## gas-phase dissociative ionization e⁻ + TaF5(NHMe2) → TaF5⁺ + HNMe2 + 2 e⁻
ωB97M-V//ωB97X-D3(BJ) results
remark: not checked against measurements
thermochemical threshold at 0 K: 14.90 eV

## the gas-phase dissociative electron attachment e⁻ + 1,2,4,5-C6H2F4 → C6HF4⁻ (SMILES Fc1[c]c(F)c(F)cc1F) + H, parent molecule: 1,2,4,5-tetrafluorobenzene
r²SCAN-D4//ωB97X-D3(BJ) results
remark: not checked against measurements
thermochemical threshold at 0 K: 2.03 eV

## the gas-phase dissociative ionization e⁻ + PtO2 → PtO + O⁺ + 2 e⁻
B2GP-PLYP-D3(BJ)//ωB97X-D3(BJ) results
remark: not checked against measurements
thermochemical threshold at 0 K: 19.02 eV

## gas-phase dissociative electron attachment e⁻ + BMe2(SMe) → BMe2⁻ + SMe
ωB97M-V//ωB97X-D3(BJ) results
remark: not checked against measurements
thermochemical threshold at 0 K: 4.54 eV

## gas-phase ion-pair formation e⁻ + Si(OMe)3(OPh) → Si(OMe)3⁺ + OPh⁻ + e⁻
r²SCAN-D4//ωB97X-D3(BJ) results
remark: not checked against measurements
thermochemical threshold at 0 K: 8.31 eV

## gas-phase dissociative ionization e⁻ + MoCp2(NH2)2 → MoCp2(NH2)⁺ + NH2 + 2 e⁻
PBE0-D3(BJ)//ωB97X-D3(BJ) results
remark: not checked against measurements
thermochemical threshold at 0 K: 7.16 eV

## gas-phase ion-pair formation e⁻ + SbMe2(NCO) → SbMe2⁺ + NCO⁻ + e⁻
r²SCAN-D4//ωB97X-D3(BJ) results
remark: not checked against measurements
thermochemical threshold at 0 K: 7.66 eV

## the gas-phase dissociative electron attachment e⁻ + Hf(NH2)2(NMe2) → Hf(NH2)(NMe2)⁻ + NH2
CCSD(T)//ωB97X-D3(BJ) results
remark: not checked against measurements
thermochemical threshold at 0 K: 4.11 eV

## FeF(CO)⁻ + CO⁺ ion-pair channel of gas-phase FeF(CO)2 under electron impact
PBE0-D3(BJ)//ωB97X-D3(BJ) results
remark: not checked against measurements; a ground state's spin is unsure
thermochemical threshold at 0 K: 13.64 eV

## loss of F⁻ from MnO2F on gas-phase electron attachment to leave neutral MnO2
B2GP-PLYP-D3(BJ)//ωB97X-D3(BJ) results
remark: not checked against measurements; a ground state's spin is unsure; spin-contaminated
thermochemical threshold at 0 K: 1.39 eV

## the gas-phase ion-pair formation e⁻ + Mo(CO)6 → Mo(CO)5⁻ + CO⁺ + e⁻
ωB97M-V//ωB97X-D3(BJ) results
remark: not checked against measurements
thermochemical threshold at 0 K: 14.01 eV

## electron-impact ion-pair formation from gas-phase MgF(NH2) yielding MgF⁺ and NH2⁻
B2GP-PLYP-D3(BJ)//ωB97X-D3(BJ) results
remark: not checked against measurements
thermochemical threshold at 0 K: 10.73 eV

## loss of O⁻ from FCO on gas-phase electron attachment to leave neutral CF
r²SCAN-D4//ωB97X-D3(BJ) results
remark: not checked against measurements
thermochemical threshold at 0 K: 5.63 eV

## gas-phase dissociative electron attachment e⁻ + GeMeCl3 → GeMeCl2 + Cl⁻
B2GP-PLYP-D3(BJ)//ωB97X-D3(BJ) results
remark: not checked against measurements
thermochemical threshold at 0 K: 0.50 eV

## gas-phase dissociative electron attachment e⁻ + Se(NH2)(NEtMe) → Se(NEtMe)⁻ + NH2
PBE0-D3(BJ)//ωB97X-D3(BJ) results
remark: not checked against measurements
thermochemical threshold at 0 K: 0.78 eV

## gas-phase dissociative electron attachment e⁻ + SiF(OMe)3 → SiF(OMe)2⁻ + OCH3
ωB97M-V//ωB97X-D3(BJ) results
remark: not checked against measurements
thermochemical threshold at 0 K: 3.52 eV

## the gas-phase ion-pair formation e⁻ + MoCp(CO)(NO) → MoCp(NO)⁻ + CO⁺ + e⁻
r²SCAN-D4//ωB97X-D3(BJ) results
remark: not checked against measurements; the double hybrid and the other functionals disagree
thermochemical threshold at 0 K: 14.83 eV

## gas-phase electron-impact dissociative ionization RuHF + e⁻ → F⁺ + RuH + 2e⁻
PBE0-D3(BJ)//ωB97X-D3(BJ) results
remark: not checked against measurements; a ground state's spin is unsure
thermochemical threshold at 0 K: 21.73 eV

## dissociative electron attachment to gas-phase MgI(NH2) yielding Mg(NH2)⁻ + I
ωB97M-V//ωB97X-D3(BJ) results
remark: not checked against measurements
thermochemical threshold at 0 K: 2.45 eV

## gas-phase dissociative electron attachment e⁻ + Si(OEt)3 → Si(OEt)2⁻ + OEt
B2GP-PLYP-D3(BJ)//ωB97X-D3(BJ) results
remark: not checked against measurements; a structure keeps a stray imaginary mode
thermochemical threshold at 0 K: 3.13 eV

## gas-phase dissociative ionization e⁻ + Zr(OMe)2 → Zr(OMe) + OCH3⁺ (rearranged) + 2 e⁻
r²SCAN-D4//ωB97X-D3(BJ) results
remark: not checked against measurements; a ground state's spin is unsure
thermochemical threshold at 0 K: 12.31 eV

## gas-phase dissociative ionization e⁻ + PCl2(NEtMe) → PCl(NEtMe)⁺ + Cl + 2 e⁻
B2GP-PLYP-D3(BJ)//ωB97X-D3(BJ) results
remark: not checked against measurements
thermochemical threshold at 0 K: 9.89 eV

## the gas-phase dissociative ionization e⁻ + Se(NH2) → Se⁺ + NH2 + 2 e⁻
ωB97M-V//ωB97X-D3(BJ) results
remark: not checked against measurements
thermochemical threshold at 0 K: 12.46 eV

## dissociative electron attachment to gas-phase TaCl2Br3 yielding TaCl2Br2⁻ + Br
r²SCAN-D4//ωB97X-D3(BJ) results
remark: not checked against measurements
thermochemical threshold at 0 K: 1.20 eV

## gas-phase dissociative electron attachment e⁻ + HfCp(NH2) → Hf(NH2) + Cp⁻
ωB97M-V//ωB97X-D3(BJ) results
remark: not checked against measurements; spin-contaminated
thermochemical threshold at 0 K: 2.54 eV

## the gas-phase dissociative electron attachment e⁻ + HfOBr → HfBr + O⁻
ωB97M-V//ωB97X-D3(BJ) results
remark: not checked against measurements
thermochemical threshold at 0 K: 5.89 eV

## gas-phase dissociative electron attachment e⁻ + ZnEt2(NHMe2) → ZnEt(NHMe2)⁻ (as loosely held pieces) + C2H5
PBE0-D3(BJ)//ωB97X-D3(BJ) results
remark: not checked against measurements
thermochemical threshold at 0 K: 2.14 eV

## gas-phase electron-impact dissociative ionization GaClBr + e⁻ → Br⁺ + GaCl + 2e⁻
ωB97M-V//ωB97X-D3(BJ) results
remark: not checked against measurements
thermochemical threshold at 0 K: 13.07 eV

## the gas-phase ion-pair formation e⁻ + TaCl2(NMe2) → TaCl(NMe2)⁺ + Cl⁻ + e⁻
ωB97M-V//ωB97X-D3(BJ) results
remark: not checked against measurements; a ground state's spin is unsure; spin-contaminated
thermochemical threshold at 0 K: 7.97 eV

## gas-phase dissociative ionization e⁻ + GaMe2Cl → GaMe2⁺ + Cl + 2 e⁻
PBE0-D3(BJ)//ωB97X-D3(BJ) results
remark: not checked against measurements
thermochemical threshold at 0 K: 10.57 eV

## gas-phase dissociative electron attachment e⁻ + MoCp2Me2 → MoCp2Me⁻ + CH3
ωB97M-V//ωB97X-D3(BJ) results
remark: not checked against measurements
thermochemical threshold at 0 K: 1.16 eV

## electron-induced dipolar dissociation (DD) of an isolated AuI molecule into Au⁺ and I⁻
B2GP-PLYP-D3(BJ)//ωB97X-D3(BJ) results
remark: not checked against measurements; includes a large, rough spin-orbit shift
thermochemical threshold at 0 K: 8.64 eV